Calculated properties

Within HSE06 on r²SCAN geometries, the intrinsic stacking fault (ISF) on (111) in ZnS (zinc sulphide) in F-43m (3% out-of-plane compression, with work against the resulting constant stress counted in the energy) (remark: not checked against measurements) is found to have a fault energy per unit area of 11.4 mJ/m².